MACE-MPA-0 (machine-learned potential) run on theta-aluminum oxide(100) surface (space group C2/m, No. 12), 11.5 Å film finished: surface energy γ = 0.63 J/m^2 [experiment: Al2O3 (phase not stated): mean surface energy 0.9 J/m²]
RPBE run on ordered LiTa0.5Nb0.5O3 (space group R3, No. 146), neutral antisite lithium on the tantalum sublattice (Li_{Ta}), 40-atom cell finished: net spin magnetic moment per cell = 4 μ_B, maximum spin magnetic moment on a single atom = 0.829 μ_B
PBEsol run on GaAl6 (space group R-3m, No. 166), germanium on the aluminum site (Ge_{Al}) (site 2 of 3), 1 in 24 finished: substitution energy E_sub = 0.32 eV
r²SCAN run on RbPb2PBr2 (space group P-6m2, No. 187), germanium on the phosphorus site (Ge_{P}), 1 in 4 (remark: doubtful: the moment doesn't fit the electron count, so bands are partly filled on this k-mesh) finished: calculated width of the largest electronic gap close to EF = 0.234 eV, calculated energy of the lowest unoccupied state relative to the highest occupied state = 0.000 eV